Calculated properties

Crystal, Symmetry, Case, Method, Remark, Substitution energy E_sub [eV]
Al3NP2, Imm2, "Pb substituting for Al (next to 2 N), 1 in 27", DFT (PBEsol), -, 2.46
ordered Sn0.3Ge0.6Si0.1, "Cm, #8", "aluminum-for-germanium substitution (Al_Ge) (site 2 of 6), 1 out of 18", HSE06 hybrid DFT, -, 0.27
ordered Ag3In0.5Al0.5, "R-3, #148", "magnesium-for-indium substitution (Mg_In), 1 out of 4", PET-OMat-S (machine-learned potential), -, -0.40
Cs2KRhF6, Fm-3m, "Ba substituting for K, 1 in 4", DFT-LDA, doubtful: it includes the strain energy of another functional's geometry, -0.78
MgNbTi2, "P4/mmm, #123", "hafnium-for-titanium substitution (Hf_Ti), 1 out of 16", PET-MAD-S 1.6 (machine-learned potential), doubtful: it relaxed to a cell whose proportions differ from the given one's by over 8%, 0.09
PbSn3Se4, Cmmm, "P substituting for Se (next to 1 Pb and 5 Sn), 1 in 16", r2SCAN+rVV10, doubtful: it includes the strain energy of another functional's geometry, 1.12
Fe3Ni, "I4/mmm, #139", "copper-for-iron substitution (Cu_Fe) (site 1 of 2), 1 out of 27", SevenNet-0 (machine-learned potential), -, 0.50
TiW6, "R-3m, #166", "tantalum-for-titanium substitution (Ta_Ti), 1 out of 4", HSE06 hybrid DFT, doubtful, -0.07
ZnInGa3, P1, "Ag substituting for Zn, 1 in 5", r2SCAN meta-GGA, -, -0.07
ordered TaW0.5Mo0.5, "Fm-3m, #225", "manganese-for-molybdenum substitution (Mn_Mo), 1 out of 8", optB88-vdW, doubtful: it includes the strain energy of another functional's geometry, 0.12
zinc dioxide, "Pa-3, #205", "germanium-for-zinc substitution (Ge_Zn), 1 out of 8", DFT-LDA, doubtful: it includes the strain energy of another functional's geometry, 1.73
α-PbO2-type GeO2, Pbcn, "Pd substituting for Ge, 1 in 8", r2SCAN+rVV10, -, 4.33
tantalum disilicide, "P3212, #153", "magnesium-for-tantalum substitution (Mg_Ta), 1 out of 9", HSE06 hybrid DFT, doubtful: it includes the strain energy of another functional's geometry, 3.02
AsNb5P5Ta, "P1, #1", "lead-for-arsenic substitution (Pb_As), 1 out of 4", r2SCAN+SOC, doubtful: it includes the strain energy of another functional's geometry, 3.57
beta-Mn-type Al2CMo3, -, "manganese-for-molybdenum substitution (Mn_Mo), 1 out of 12", OFR2, doubtful: it includes the strain energy of another functional's geometry, -0.12
CsRbCdHgSb2, P3m1, "In substituting for Hg, 1 in 4", SCAN+rVV10, doubtful: it includes the strain energy of another functional's geometry, 0.58
ordered Sc0.5Al0.5N, "C2/m, #12", "phosphorus-for-nitrogen substitution (P_N) (site 1 of 4), 1 out of 16", DFT-LDA, doubtful: it includes the strain energy of another functional's geometry, 4.78
scheelite-type BiF4Li, -, "sulfur-for-fluorine substitution (S_F), 1 out of 16", SevenNet-0 (machine-learned potential), -, 4.89
Sr4GaSi3, Pmm2, "As substituting for Si (site 1 of 3), 1 in 12", AM05, doubtful: it includes the strain energy of another functional's geometry, -0.72
LaTaO4, Cmc21, "Y substituting for Ta, 1 in 4", mBEEF, doubtful: it includes the strain energy of another functional's geometry, 2.41
Cu2ZnGeTe4, I-4, "Hf substituting for Cu (site 2 of 2), 1 in 8", SCAN+rVV10, doubtful: it includes the strain energy of another functional's geometry, 0.48
BaMgAu, P-6m2, "Sr substituting for Ba, 1 in 8", r2SCAN meta-GGA, -, -0.05
AuCu2In4Ni5, "P3m1, #156", "cobalt-for-copper substitution (Co_Cu) (next to 3 Au, 5 In and 6 Ni), 1 out of 6", DFT (PBEsol), -, 0.56
Ruddlesden-Popper Ba2O4Zr, -, "gold-for-zirconium substitution (Au_Zr), 1 out of 5", HSE06 hybrid DFT, doubtful: it includes the strain energy of another functional's geometry, 12.05